Compound & Space group & Case & Method & a* (+ red, − green) & b* & C*$_{ab}$ & Solar absorptance α$_s$ (flat surface) [%] & T$_{vis}$ (daylight, 10 nm thick film) [%] & Hyperbolic bandwidth [eV] \\
\hline
hexagonal LaTe & P-6m2 & wavelength: 633, thickness: 10 & PBEsol & -4 & -10 & 11 & 65 & 65 & 0.00 \\
Bi2Hg4TaF12 & P1 & wavelength: 633, thickness: 10 & r2SCAN+rVV10 & 0.00 & 15 & 15 & 54 & 82 & 2.25 \\